First-principles data

Q: What does r²SCAN give for an O atom (bonded to 2 In and 2 Zn; 2.94 Å from the defect) at an O vacancy holding one H (charge +1; as H on metal; the missing O was bonded to 3 In; nearest metals In at 1.9 Å, In at 2.3 Å, In at 2.6 Å, Zn at 3.3 Å and Zn at 3.3 Å) in amorphous In-Zn oxide (In:Zn = 1:1) (remark: such values missed their lab check; a learned potential made the glass; includes a lasting rearrangement of the glass)?
A: The ¹⁷O quadrupolar coupling constant C_Q is 2.02 MHz and the quadrupole asymmetry parameter η is 0.54.